Simulation summary

| compound | symmetry | functional | result |
|---|---|---|---|
| ZnIn4P4Se | R3m | MACE-MPA-0 (machine-learned potential) | min. optical phonon freq. at Γ (imag. as negative) 35.37 cm⁻¹ |
| Ta2W3Ge | R-3m | PBEsol | bulk elastic modulus 258 GPa |